{"formula": "TiIn", "sg": "P21/m", "xc": "MS2", "density of states within about 0.2 eV of the Fermi level [states/eV per atom]": 1.005}
{"formula": "MnAl", "sg": "P4/mmm", "xc": "PBEsol+SOC", "net moment [μB per atom]": 0.92}
{"formula": "Al5AsSb4", "sg": "Imm2", "case": "at 1 GPa", "xc": "GGA-PBEsol", "remark": "without LO-TO splitting", "top optical phonon [cm⁻¹]": 345}
{"formula": "Al2ScSn", "sg": "P4/mmm", "xc": "SOGGA", "density of states within about 0.2 eV of the Fermi level [states/eV per atom]": 0.508}